Simulation summary

At the r²SCAN+rVV10 level, Rb<sub>4</sub>SbBr (space group C2/c) shows a mean atomic volume of 52.9 Å3/atom.
According to r²SCAN+U, K<sub>3</sub>NpCl<sub>7</sub> (space group Cm) has a mean atomic volume of 32.4 Å3/atom.
At the DFT (r2SCAN) level, Sc<sub>4</sub>Pd<sub>2</sub>Zn<sub>5</sub> (space group P2/m) shows a mean atomic volume of 17.9 Å3/atom.
According to DFT (r2SCAN), W<sub>4</sub>SiB (space group P4/mcc) has a mean atomic volume of 13.3 Å3/atom.
According to r²SCAN+U+rVV10, GeVI<sub>4</sub> (space group C2/m) has a mean atomic volume of 34.2 Å3/atom.
At the DFT (r2SCAN) level, Pd<sub>2</sub>Se<sub>3</sub> (space group C2/m) shows a mean atomic volume of 21.6 Å3/atom.
According to r²SCAN+rVV10, GaTh<sub>4</sub>Se<sub>3</sub> (space group Pm-3m) has a mean atomic volume of 26.6 Å3/atom.
According to r²SCAN+rVV10, CsCaTbBr<sub>6</sub> (space group P-31c) has a mean atomic volume of 40.2 Å3/atom.
According to DFT (r2SCAN), Na<sub>3</sub>Sc<sub>3</sub>IrO<sub>8</sub> (space group R-3m) has a mean atomic volume of 12.2 Å3/atom.
At the DFT (r2SCAN) level, Ca2PdZn (space group P21/m) shows a mean atomic volume of 24.9 Å3/atom.
According to DFT (r2SCAN), Ta<sub>4</sub>NiB (space group P4/mcc) has a mean atomic volume of 14.5 Å3/atom.
At the r²SCAN+rVV10 level, ordered NaI<sub>0.2</sub>Br<sub>0.8</sub> (space group I4/mmm) shows a mean atomic volume of 27.2 Å3/atom.
At the DFT (r2SCAN) level, PrCo(CN)<sub>6</sub> (space group P6<sub>3</sub>/mmc) shows a mean atomic volume of 23.9 Å3/atom.
According to r²SCAN+rVV10, BaAg<sub>2</sub>SnTe<sub>3</sub>S (space group P1) has a mean atomic volume of 31.3 Å3/atom.
At the DFT (r2SCAN) level, Ta<sub>6</sub>O<sub>13</sub> (space group C2/m) shows a mean atomic volume of 13.4 Å3/atom.
According to r²SCAN+U+rVV10, RbVCl<sub>5</sub> (space group Imm2) has a mean atomic volume of 33.5 Å3/atom.